Computed values

Ba₂Ni₅Zn₁₂ (R3̄m, rhombohedral) / r²SCAN / bare plasma frequency ωpl: 3.12 eV / root mean square (RMS) electron velocity on the Fermi surface: 3.37 ×10⁵ m/s / electrical resistivity times electron MFP: 18.5 ×10⁻¹⁶ Ω m² / smallest intraband plasma frequency: 2.96 eV / maximum plasma frequency: 3.42 eV / product of resistivity and electron mean free path along the most favourable axis: 15.3 ×10⁻¹⁶ Ω m²
Mn₃Pd₅Sn₂ (R3̄m, rhombohedral) / r²SCAN / bare plasma frequency ωpl: 5.22 eV / root mean square (RMS) electron velocity on the Fermi surface: 6.53 ×10⁵ m/s / electrical resistivity times electron MFP: 12.5 ×10⁻¹⁶ Ω m² / smallest intraband plasma frequency: 4.45 eV / maximum plasma frequency: 5.57 eV / product of resistivity and electron mean free path along the most favourable axis: 11.0 ×10⁻¹⁶ Ω m²
PdSn₃Y (Cmmm, orthorhombic) / r²SCAN / bare plasma frequency ωpl: 3.85 eV / root mean square (RMS) electron velocity on the Fermi surface: 7.41 ×10⁵ m/s / electrical resistivity times electron MFP: 26.6 ×10⁻¹⁶ Ω m² / smallest intraband plasma frequency: 2.09 eV / maximum plasma frequency: 4.51 eV / product of resistivity and electron mean free path along the most favourable axis: 19.2 ×10⁻¹⁶ Ω m²
Ir₄Sc₅Si₁₀ (P4/mbm, tetragonal) / r²SCAN / bare plasma frequency ωpl: 2.83 eV / root mean square (RMS) electron velocity on the Fermi surface: 3.72 ×10⁵ m/s / electrical resistivity times electron MFP: 24.2 ×10⁻¹⁶ Ω m² / smallest intraband plasma frequency: 1.93 eV / maximum plasma frequency: 4.08 eV / product of resistivity and electron mean free path along the most favourable axis: 12.6 ×10⁻¹⁶ Ω m²